First-principles data

orthorhombic LaLu3Cr4C2Si4 (space group Amm2)
functional: OFR2
remark: doubtful: it includes the strain energy of another functional's geometry
energy of mixing from La2Cr2CSi2 and Lu2Cr2CSi2 in the I4/mmm structure: 31.07 meV/atom